Computed values

rev-vdW-DF2 predicts that PH* on tetragonal MoSi2(110) (Mo/Si termination) (remark: this method missed its lab check) has an E_form using PH3 gas and H2 gas as references of -1.24 eV. HISS gives a Ga vacancy near the interface of SiO2 on polar Al0.25Ga0.75N (3.9 Å into the Al0.25Ga0.75N from interface 2, the N face, (000-1), of Al0.25Ga0.75N against SiO2, at a site bonded to 4 N, Fermi level at the VBM of Al0.25Ga0.75N, against α-Ga) (remark: one site in one model; the defect moves or rebonds away from this site; not converged with the cell's size; a hybrid's energy for a metal is a doubtful reference; not checked against measurements) a formation energy, charge state +3 of 3.26 eV. rev-vdW-DF2 predicts that Al(hfac)Cl adsorbed on Al/Cu-terminated θ-CuAl2(101) (hfac: hexafluoroacetylacetonate) (remark: this method missed its lab check) has a ΔEf relative to Al(s), HCl(g), H2O(g), CH4(g), HF(g) and H2(g) of 5.17 eV. r2SCAN predicts that C_i point defect near the interface of a-Al2O3 on a-InGa3Zn2O8 (0.8 Å into the amorphous InGa3Zn2O8 from interface 2, bonded to 1 Ga + 2 O at charge +2, bonded to 1 Ga + 1 In + 1 O at charge 0, Fermi level at the VBM of amorphous InGa3Zn2O8, against graphite) (remark: one site in one model; not checked against measurements) has a formation energy, charge state +1 of 1.21 eV and a formation energy, charge state 0 of 3.27 eV. DD-PBE0 gives interstitial O in amorphous InGaZnO4 (cooled at 270 K/ps) (at a site where it rests at charge 0 as a peroxide ion, with O bonded to Zn at 2.01 Å, Zn at 2.05 Å, In at 2.34 Å, and O bonded to Zn at 2.06 Å, Ga at 2.14 Å, Fermi level at the conduction band minimum, against ½O2) (remark: a learned potential made the glass; not checked against measurements, and a related check on crystals missed; one site in one model; includes a lasting rearrangement of the glass) a formation energy of the defect in the 0 charge state of 0.85 eV. HISS predicts that substitutional Cl on the O site in amorphous In-Zn-O (In:Zn = 5:1) (mean over sites, EF = E_CBM, vs. ½Cl2 and ½O2) (remark: a learned potential made the glass; not checked against measurements; some sites trap no further electrons) has a formation energy of the defect in the +1 charge state of 1.08 eV. optB88-vdW//rev-vdW-DF2 gives Rh(C2H4)2Cp adsorbed on Rh(211) precovered with 7.9 NH per nm² (A = 1.78 nm²) (remark: the same calculation in rev-vdW-DF2 missed its lab check on clean surfaces) a formation energy (against Rh(C2H4)2Cp(g)) of -1.04 eV. r2SCAN gives N on O's site near the interface of amorphous HfO2 on amorphous InGa3Zn2O8 (2.3 Å into the amorphous InGa3Zn2O8 from interface 1, at a site bonded to 2 Ga + 1 In, Fermi level at the VBM of amorphous InGa3Zn2O8, against N2 molecules and O2 molecules) (remark: one site in one model; includes a wider rearrangement of the stack; not converged with the cell's size; not checked against measurements) a formation energy, charge state +3 of 0.51 eV, a formation energy, charge state +2 of 1.93 eV, a formation energy, charge state +1 of 3.07 eV and a formation energy, charge state -1 of 5.85 eV.